Calculated properties

compound & case & functional & remark & log10 of the uptake rate on W(110) over that on Si3N4 (150 °C) & log10 of the uptake rate on W(110) over that on Si3N4 (250 °C) & log10 of the uptake rate on W(110) over that on Si3N4 (350 °C) \\
\hline
bare W(110) versus amorphous Si3N4 with 4.3 NH2 and 4.3 NH per nm² & initial uptake of tetrakis(ethylmethylamido)hafnium with no inhibitor, P_prec = 10 Pa & transition-state theory on r²SCAN+rVV10 (no better than guessing on published processes) & this method missed its lab check on sticking probabilities; first steps on ideal surfaces, not a film's selectivity; one patch of a glass that a learned potential made; the slab has a lower form; this approach missed its lab check on selectivity; uptake on W(110) may be too high & 0.3 & 1.7 & 2.8 \\